Calculated properties

1. α-cristobalite SiO2(101) with 4.9 single silanols per nm², band of the antisymmetric Si-O stretch of O bonded to two Si (one mode per cell) at the reacting site after the step O-SiMe3* + SiCl4 → O-SiCl3* + SiMe3Cl (earlier: SiMe3(NMe2) binds at O-H and loses NMe2 as HNMe2), 1.6 nm² cell: r2SCAN+rVV10 (remark: the product may have lower forms) mean length of the bonds involved in the stretch 1.612 Å, interatomic force constant along the bond axis, from the Cartesian Hessian 27.6 eV/Å²